Calculated properties

According to r²SCAN, a hexagonal Dy2 O2 S1(202̄1) slab (P6₃/mmc) (remark: may be polar) has a specific surface energy of 1.26 J m⁻².